First-principles data

[r²SCAN] Mg2Ge3O8 (space group C2/m): maximum phonon wavenumber = 794 cm-1, highest zone-center longitudinal optical phonon frequency = 782 cm-1, average phonon frequency = 427 cm-1, Debye temperature from the mean phonon frequency = 820 K, largest gap in the phonon spectrum = 0 cm-1, zero-point energy correction = 79.5 meV atom⁻¹
[r²SCAN] Gd2 Mo1 O12 Se3 (space group P-1): maximum phonon wavenumber = 957 cm-1, highest zone-center longitudinal optical phonon frequency = 957 cm-1, average phonon frequency = 365 cm-1, Debye temperature from the mean phonon frequency = 699 K, largest gap in the phonon spectrum = 34 cm-1, zero-point energy correction = 67.8 meV atom⁻¹
[r²SCAN] cobalt distannide (space group I4/mcm): maximum phonon wavenumber = 225 cm-1, average phonon frequency = 131 cm-1, Debye temperature from the mean phonon frequency = 252 K, largest gap in the phonon spectrum = 0 cm-1, zero-point energy correction = 24.4 meV atom⁻¹, isochoric specific heat capacity (298 K) = 0.244 J/(g K)
[r²SCAN] Cr1 Cu1 S3 Sr1 (space group Cmcm) (remark: may be too low, without LO-TO splitting): maximum phonon wavenumber = 351 cm-1
[r2SCAN+U] NiTa2Te2O10 (space group P-1): maximum phonon wavenumber = 877 cm-1, highest zone-center longitudinal optical phonon frequency = 877 cm-1, average phonon frequency = 362 cm-1, Debye temperature from the mean phonon frequency = 694 K, largest gap in the phonon spectrum = 13 cm-1, zero-point energy correction = 67.3 meV atom⁻¹
[r2SCAN+rVV10] Al2 Ca1 Se4 (space group Cccm): maximum phonon wavenumber = 452 cm-1, average phonon frequency = 190 cm-1, Debye temperature from the mean phonon frequency = 365 K, largest gap in the phonon spectrum = 76 cm-1, zero-point energy correction = 35.4 meV atom⁻¹, isochoric specific heat capacity (298 K) = 0.389 J/(g K)
[r²SCAN] Ca6 Hf1 S8 (space group Fm-3m): maximum phonon wavenumber = 347 cm-1, highest zone-center longitudinal optical phonon frequency = 347 cm-1, average phonon frequency = 204 cm-1, Debye temperature from the mean phonon frequency = 391 K, largest gap in the phonon spectrum = 0 cm-1, zero-point energy correction = 37.9 meV atom⁻¹
[r2SCAN+U] Ba3MnHf2O9 (space group P-3m1): maximum phonon wavenumber = 796 cm-1, highest zone-center longitudinal optical phonon frequency = 796 cm-1, average phonon frequency = 303 cm-1, Debye temperature from the mean phonon frequency = 582 K, largest gap in the phonon spectrum = 77 cm-1, zero-point energy correction = 56.4 meV atom⁻¹
[r²SCAN] Gd1 H1 O5 S1 (space group P2_1/c): maximum phonon wavenumber = 3681 cm-1, highest zone-center longitudinal optical phonon frequency = 3681 cm-1, average phonon frequency = 623 cm-1, Debye temperature from the mean phonon frequency = 1195 K, largest gap in the phonon spectrum = 2408 cm-1, zero-point energy correction = 115.8 meV atom⁻¹
[r²SCAN] In1 La2 O7 Sb1 (space group Imma): maximum phonon wavenumber = 729 cm-1, average phonon frequency = 321 cm-1, Debye temperature from the mean phonon frequency = 615 K, largest gap in the phonon spectrum = 31 cm-1, zero-point energy correction = 59.7 meV atom⁻¹, isochoric specific heat capacity (298 K) = 0.350 J/(g K)
[r2SCAN+rVV10] Cs2 Mn1 Se4 Ti1 (space group Fddd): maximum phonon wavenumber = 373 cm-1, highest zone-center longitudinal optical phonon frequency = 373 cm-1, average phonon frequency = 131 cm-1, Debye temperature from the mean phonon frequency = 252 K, largest gap in the phonon spectrum = 72 cm-1, zero-point energy correction = 24.4 meV atom⁻¹
[r2SCAN+U] cotunnite-type MnF2 (space group Pnma): maximum phonon wavenumber = 458 cm-1, highest zone-center longitudinal optical phonon frequency = 458 cm-1, average phonon frequency = 246 cm-1, Debye temperature from the mean phonon frequency = 471 K, largest gap in the phonon spectrum = 0 cm-1, zero-point energy correction = 45.7 meV atom⁻¹ [observed: MnF2 (rutile, P42/mnm): Debye temperature 367 K (from elastic constants)]
[r²SCAN] Bi2 Ni4 Sb2 Zr3 (space group I-42m): maximum phonon wavenumber = 252 cm-1, highest zone-center longitudinal optical phonon frequency = 252 cm-1, average phonon frequency = 164 cm-1, Debye temperature from the mean phonon frequency = 314 K, largest gap in the phonon spectrum = 0 cm-1, zero-point energy correction = 30.4 meV atom⁻¹
[r²SCAN] TiRuIrAl (space group F-43m): maximum phonon wavenumber = 428 cm-1, highest zone-center longitudinal optical phonon frequency = 347 cm-1, average phonon frequency = 235 cm-1, Debye temperature from the mean phonon frequency = 450 K, largest gap in the phonon spectrum = 20 cm-1, zero-point energy correction = 43.7 meV atom⁻¹
[r²SCAN] Ca6 N5 V1 (space group P6_3/mcm): maximum phonon wavenumber = 815 cm-1, highest zone-center longitudinal optical phonon frequency = 815 cm-1, average phonon frequency = 296 cm-1, Debye temperature from the mean phonon frequency = 568 K, largest gap in the phonon spectrum = 210 cm-1, zero-point energy correction = 55.0 meV atom⁻¹
[r²SCAN] Bi1 O6 Rh1 Ti1 (space group P312) (remark: may be too low, without LO-TO splitting): maximum phonon wavenumber = 661 cm-1